Crystal	Space group	Case	Method	Calculated VBM–CBM gap [eV]
RbLaSe2	R-3m	(11-20) surface, 8.8 Å film	GW (G0W0 from r2SCAN)	4.33
K2PbMoWO8	R3m	-	r2SCAN+rVV10	4.00
TiBi4	C2/c	(001) surface, 9.0 Å film	HSE	0.00
MgCu2Zn4(100) slab	No. 139	d_slab = 9.5 Å	HSE	0.00
Y3NiIn5(10-10) slab	No. 189	d_slab = 12.8 Å	HSEsol	0.00
Bi3SbSe6	No. 11	-	HSE	1.18
ZrFeSb(11-20) slab	No. 186	d_slab = 10.8 Å	HSE	0.00
Ta6V7(10-11) slab	No. 166	d_slab = 4.3 Å	HSE	0.00
KBaHgSb	No. 216	-	N12-SX	1.26
K2CaBr4	No. 12	-	N12-SX	5.41
IrNi(10-10) slab	No. 166	d_slab = 4.6 Å	r2SCAN+rVV10	0.00
Ta2NbC3	No. 164	-	HSE	0.00
Sr2Zn3O5	-	thin film exposing the (010) face, slab thickness of about 8 Å, surface indexed in the ordered cell	vdW-DF3-opt1	1.49
Rh2Pd3	R-3m	(0001) surface, 11.1 Å film	optB88-vdW	0.00
Ir8Pt(100) slab	No. 139	d_slab = 8.1 Å	HSE	0.00
V4AuAsN2(11-20) slab	No. 187	d_slab = 6.0 Å	GGA-PBEsol	0.00
CaYCu2Ge2(11-20) slab	No. 164	d_slab = 6.3 Å	HSE	0.00
AlBNP(11-20) slab	No. 156	d_slab = 7.9 Å	BEEF-vdW	1.88
Ti4SiC2Sb(11-20) slab	No. 187	d_slab = 4.7 Å	GGA-PBEsol	0.00
Cu2Al2Se2TeS	No. 1	-	r²SCAN	1.45
Fr2TaCl6	Fm-3m	(111) surface, 6.0 Å film	GGA-PBEsol	0.00
CoPtNi2Al4(110) slab	No. 99	d_slab = 4.1 Å	GGA-PBEsol	0.00
Sc3Rh2	P-3m1	-	HSE	0.00
Ni4Al	I4/m	(001) surface, 7.1 Å film	r²SCAN	0.00